DFT results

Calculations on intermetallic Pd2Pt5Au3Ag (space group Cm) with LDA (remark: doubtful: it includes the strain energy of another functional's geometry) yield an energy of mixing from Pd2Au8Ag and Pd2Pt8Ag in the C2/m structure of 62.24 meV/atom.